Computed values

Task: estimate the r²SCAN result for Mg3Pd2Pt2 (C2/m).
Answer: Fermi-level DOS including spin-orbit effects 0.39 per eV per atom

Q: What does HSE give for TlAm2Cl6 (P-31m)?
A: The calculated band gap is 0.0 eV.